Computed values

crystal & space group & case & functional & surface energy [J/m2] \\
\hline
Ti3IrO & Pnma & (121) surface & r²SCAN & 1.98 \\